DFT results

Within LAK on r²SCAN+rVV10 geometries, 2H-WSe₂ (P63/mmc) doped on the Se site to Cl/(Cl + Se) = 6.25% (2.0×10²¹ cm⁻³) (bulk layered crystal, periodic array of neutral dopants, at the undoped r2SCAN+rVV10 lattice, no spin-orbit coupling) (remark: not checked against measurements) is found to have a projection of the CBM state onto Cl of 2.4 % and a conduction band edge spin splitting (minority minus majority) of 0.062 eV.